## ZnFe$_2$B$_2$ (space group #65)
MACE-MPA-0 (machine-learned potential) results
energy of formation: -0.28 eV per atom